When interstitial C at the Σ5 (210)[001] symmetric tilt grain boundary in CsCl-type NiAl (one solute atom per 0.73 nm²) is calculated with PBEsol (remark: not checked against measurements), the segregation energy from an interstitial site in bulk NiAl (negative if bound) (most stable site) is -1.86 eV.
When the gas-phase dissociation RhF2(OH)⁺ → RhF2 + OH⁺ is calculated with ωB97M-V//ωB97X-D3(BJ) (remark: not checked against measurements; a ground state's spin is unsure), the dissociation energy at 0 K is 4.13 eV.
We ran LAK on SrCd2Ge2 (I4/mmm) (r2SCAN structure) and found that its mean Fermi velocity is 6.33 ×10⁵ m/s.
We ran r2SCAN molecular dynamics on one impact of a neutral 25 eV Ar atom on fluorinated monoclinic HfO2(-111) at a coverage of 18.3 F nm⁻² (incident along the normal, aimed at a point 0.1 Å from the highest atom, which is F, on a line that passes 0.08 Å from F 1.8 Å above the top and 0.69 Å from Hf at the top, slab at 0 K, depths below the host's highest atom, negative above it) (remark: the total energy wasn't well conserved; one trajectory, not a mean) and found that its kinetic energy of the slab (at 97.9 fs) is 9.12 eV, its kinetic energy of the slab (at 138.3 fs) is 9.66 eV and its kinetic energy of the slab (at 390.3 fs) is 6.94 eV.
When CH3CH2CH adsorbed on the N-terminated (10-11) surface of ε-TaN is calculated with RPBE//rev-vdW-DF2 (remark: the same calculation in rev-vdW-DF2 missed its lab check), the formation energy (against CH4(g) and H2(g)) is 2.10 eV.
When H3PO4-mediated Ge–O bond scission in the GeO2 model cluster GeCl(OH)2-OGeH3 in water (3 additional explicit H₂O, etchant at 1 mol L⁻¹, associative reaction path) is calculated with r2SCAN-D4/SMD//B3LYP-D4 (remark: this method missed its lab check; in ωB97M-V/SMD it lies below a neighboring minimum, so is no barrier from that side), the Gibbs energy of the third transition state relative to the separated reactants (Ge-O breaks, 25 °C) is 22.1 kJ/mol.
We ran HISS on As on O's site in beta-Ga2O3 (C2/m) (on the O site with 4 Ga neighbours at a mean 2.01 Å, net spin 0 μB at charge +5 and 1 μB at charge +4) (remark: it has rearranged away from the named sites; the same atoms are lower as another defect; one charge is never the lowest (negative U); an unsure charge correction; the host also self-traps holes; such values missed their lab check) and found that its vertical emission energy if radiative (hole capture at charge +4) is 0.87 eV.
We ran transition-state theory on r2SCAN+rVV10 on the reaction O-[C2H5]* + MoCl5 → O-MoCl4* + [C2H5]Cl at a full inhibitor layer of iodoethane (bound by EtI + H* → C2H5* + HI; 4.5 per nm²), less one molecule per cell, on a-Al2O3 with an OH site density of 7.2 sites/nm² (in-plane cell area 1.11 nm², pressure of the gas 10 Pa) (remark: not checked against measurements; one patch of a glass that a learned potential made; the slab has a lower form; with estimated vibrations) and found that its log10 of the prefactor of the reaction from the adsorbed state in s⁻¹ (400 °C) is 12.0 and its log10 of the rate constant of the reaction from the adsorbed state in s⁻¹ (400 °C) is 4.2.
When an α-In2Se3-type In2S3 monolayer (at -1% biaxial strain, uniform polarization reversal at fixed lattice, starting with the fourfold metal below and sixfold above, s is the path length over all atoms) is calculated with r2SCAN+rVV10 (remark: not checked against measurements), the energy relative to the start at s = 2.94 Å is -54.6 meV per 5-atom cell, the energy relative to the start at s = 3.35 Å is -53.2 meV per 5-atom cell, the energy relative to the start at s = 3.76 Å is -24.0 meV per 5-atom cell, the energy relative to the start at s = 4.29 Å is 12.4 meV per 5-atom cell, the energy relative to the start at s = 4.71 Å is 17.2 meV per 5-atom cell and the energy relative to the start at s = 5.22 Å is 5.8 meV per 5-atom cell.
We ran LDA on ZrO2 + 6.25 at.% Yb (cation basis), orthorhombic Pbca, antipolar, with 1.56% of O sites empty to balance the dopant charge (unstressed, disorder represented by a single Zr30Yb2O63 quasirandom cell) (remark: not checked against measurements) and found that its shortest edge of the pseudocubic cell is 4.999 Å, its middle edge of the pseudocubic cell is 5.055 Å and its longest edge of the pseudocubic cell is 5.216 Å.
We ran ωB97M(2) with measured sublimation enthalpies on the reaction Ir(MeCp)(cod)(g) + 5 HCHO(g) → Ir(s) + 19/6 cyclo[C(CH2)CHCHCHCH](g) + 5 H2O(g) (cod: 1,5-cyclooctadiene) (remark: the same calculation in ωB97M-V missed its lab check) and found that its reaction enthalpy at 298 K is -0.44 eV.
We ran ωB97M-V//ωB97X-D3(BJ) on gaseous Bi(OtBu) (name: (tert-butoxo)bismuth) and found that its Bi 6p share of the orbital emptied by vertical ionization is 84 %, its O 2p share of the orbital emptied by vertical ionization is 13 % and its root-mean-square radius of the orbital emptied by vertical ionization is 1.8 Å.
We ran RPBE//rev-vdW-DF2 on the decomposition of surface-bound SiHF3 to surface-bound SiF3 and hydrogen adatom on Mo(321) (remark: not checked against measurements) and found that its reaction energy (each species adsorbed separately) is -1.52 eV.
We ran RPBE on rescaled rev-vdW-DF2 geometries on Hf in place of one Co atom in the top plane of the ferromagnetic Co(0001) surface (remark: the same calculation in rev-vdW-DF2 missed its lab check on pure metals) and found that its substitution energy (Hf taken from solid Hf, Co returned to ferromagnetic solid Co) is -0.53 eV and its segregation energy (from the like site 4.0 Å deep, negative if this site is favored) is -0.59 eV.
We ran PBE0-D3(BJ)//ωB97X-D3(BJ) on the dissociation of an isolated TiCl2I molecule into TiClI and Cl⁻ upon capture of a free electron (remark: not checked against measurements) and found that its thermochemical threshold energy at 0 K is 0.88 eV.
When the decomposition of surface-bound CH2CO to surface-bound CH2C and oxygen adatom on W(110) is calculated with r2SCAN+rVV10//rev-vdW-DF2 (remark: the same calculation in rev-vdW-DF2 missed its lab check), the activation barrier from the adsorbed reactant is 0.38 eV and the energy of the transition state relative to the gas-phase reactant is -2.93 eV.
We ran r2SCAN ΔSCF on r2SCAN+rVV10 geometries on an O atom (in Cl3GeH2HfO3; bonded to H and Ge; accepting an H bond from O, donating an H bond to O; one of 2 alike) of the adsorbed product of the step Ge-O-H* + HfCl4 → Ge-O-HfCl3* + HCl (earlier: GeCl4 binds at O-H and loses Cl as HCl, then H2O replaces the grafted group's Cl with OH, releasing HCl (three times)) on SiO2(101) (α-cristobalite, single SiOH: 4.9 nm⁻²) (adsorbed at an areal density of 0.61/nm²) (remark: its lab check passed, but had no case like this; the product may have lower forms) and found that its core-level O 1s binding energy (from the vacuum level of the adsorbate-free surface, calibrated to one measured line) is 537.86 eV, its core-level O 1s binding-energy shift (relative to the substrate's own line) is -0.11 eV, its initial-state part of the O 1s shift (relative to the substrate's own line) is 0.04 eV and its final-state (screening) part of the O 1s shift (relative to the substrate's own line) is -0.15 eV.
When TiN is calculated with rev-vdW-DF2 (remark: not checked against measurements), the formation energy is -1.91 eV/atom. In experiments on it, the formation enthalpy is -336 kJ/mol (NaCl type, 298 K).
When an ordered monolayer of the thiol C2H6S (R-SH → RS* + H*, R = ethyl, H* on a surface anion) on anatase-type TiO2 with a clean exposed (101) plane (Γ = 5.17 molecules nm⁻², 2/cell) is calculated with rev-vdW-DF2 (remark: protons moved, so the layer isn't quite the equation's product), the mean number of bonds to the surface is 1 per molecule and the mean bond length from the molecule's S to the surface's Ti is 2.60 Å.
We ran ωB97X-D3(BJ) on the product complex of the gas-phase protolysis Cu(iPr-amd) + HCl → CuCl + HiPr-amd (singlet; HiPr-amd: N,N'-diisopropylacetamidine, iPr-amd: N,N'-diisopropylacetamidinate) and found that its Cu-N distance (bond that the reaction breaks) is 1.93 Å, its Cu-N Mayer bond order (bond that the reaction breaks) is 0.57, its H-Cl distance (bond that the reaction breaks) is 5.91 Å, its H-Cl Mayer bond order (bond that the reaction breaks) is 0.00, its Cu-Cl distance (bond that the reaction forms) is 2.11 Å and its Cu-Cl Mayer bond order (bond that the reaction forms) is 0.94.
We ran r2SCAN+rVV10 on the SiH3/NiSi(010) adsorption system, bare substrate, Pnma axes with b < a and b < c (coverage 0.89 per nm², reacted: split into SiH2 (on Ni and Si) and H (on Si), 1 Si-H bond opened) (remark: not checked against measurements; the thin slab distorts; the surface is metastable, as it has a lower form; other products may be lower) and found that its reactive adsorption energy from the gas (negative if exothermic) is -3.50 eV.
When wurtzite GaN with Zn on 4.17% of the cation sites and Zr on 4.17% of the cation sites (stress-free, one quasi-random Ga44Zn2Zr2N48 cell) is calculated with LDA (remark: the same calculation in r2SCAN+rVV10 missed its lab check), the optical permittivity perpendicular to c is 5.85 and the optical permittivity along c is 6.06.
We ran binary-encounter-Bethe (BEB) theory on Hartree-Fock orbitals with an ωB97M-V threshold on gaseous NHEt (name: ethylaminyl radical) (remark: its ionization threshold is unsure) and found that its peak total electron-impact ionization cross section is 7.46 Å².
We ran r2SCAN-D4//ωB97X-D3(BJ) on the reaction of WOCl4 with HCOOH to form WO(HCOO)Cl3 and HCl in the gas phase (remark: the same calculation in ωB97M-V missed its lab check on activation energies; the saddle lies below the separated products) and found that its activation enthalpy at 298 K (from separated reactants, singlet path) is -9.6 kJ/mol.
We ran r2SCAN+rVV10 on the reaction Al* + 3 F* + Hhfac(g) → Al vacancy + AlF2(hfac)(g) + HF(g) at a top Al atom (originally bonded to 5 F) on non-crystalline AlF3 (1.39 nm² surface cell) (remark: this method missed its lab check on which materials etch; one site of one small amorphous model) and found that its overall reaction energy per atom removed is 3.44 eV.
When Ga on the N site in GaN (N↑ − N↓ equivalent to 1 μB at q = -1 and 0 μB at q = -2) is calculated with DD-r2SCAN + one-dimensional multiphonon theory with HSE06 coupling (remark: the carrier changes its orbital on the way; other routes probably dominate; such values missed their lab check badly, and real capture can be far faster), the direct multiphonon capture cross-section at 300 K (electron capture at charge -1) is 3.2e-20 cm².
When interstitial N at the coincidence interface of Si-terminated CoSi2(111) with two sheets of graphene (one solute in every 1.10 nm², 3:7 surface cells coincident, 10.9° twist, graphene lattice strained by 0.1% and 0.1%) is calculated with rev-vdW-DF2 (remark: not checked against measurements; an idealized interface, with no sites tried inside the graphene), the segregation energy from an interstitial site in bulk CoSi2 (negative if bound) (most stable site) is -0.96 eV.
When CH3CH2NHCH3/Ru(10-15) is calculated with RPBE//rev-vdW-DF2 (remark: the same calculation in rev-vdW-DF2 missed its lab check), the adsorption energy (negative if bound) is -0.65 eV and the formation energy (against CH4(g), NH3(g) and H2(g)) is 2.25 eV.
When wurtzite GaN with Gd on 50% of the cation sites (stress-free, one quasi-random Ga24Gd24N48 cell) is calculated with LDA (remark: not checked against measurements), the static permittivity perpendicular to c (at fixed strain) is 13.57 and the static permittivity along c (at fixed strain) is 17.72.
When CHOH(a) → CH(a) + OH(a) on the rhodium (111) surface is calculated with optB88-vdW//rev-vdW-DF2 (remark: the same calculation in rev-vdW-DF2 missed its lab check), the activation barrier from the adsorbed reactant is 0.55 eV.
We ran r2SCAN+rVV10 on an isolated slab of 6 cation layers cleaved from bulk rutile SnO2 (P42/mnm) along the (101) plane (27 Å² surface cell, 3 HF added to each of the top and bottom faces) (remark: not checked against measurements) and found that its change from the bulk in the spacing between cation layers 1 and 2 (counted from the surface, mean of both faces) is 0.2 %, its change from the bulk in the spacing between cation layers 2 and 3 (counted from the surface, mean of both faces) is -0.1 % and its change from the bulk in the spacing between cation layers 3 and 4 (counted from the surface, mean of both faces) is 0.0 %.
When a shorted capacitor of polar (Pca21) Hf0.5Zr0.5O2 (001) between Mo(110) electrodes (8 cation planes thick, ordered alloy, bcc Mo strained to fit the film, abrupt single-domain model, polarization counted from cubic fluorite, with 1/2 O removed and 1/2 N added for each outermost cation at its top interface, at the top electrode) is calculated with PBEsol with a finer k-mesh on r2SCAN+rVV10 geometries (remark: the same calculation in r2SCAN+rVV10 missed its lab check; includes any change in the interface's bonding), the change in the electron barrier on polarization switching (pointing away from the electrode minus toward it) is 0.11 eV.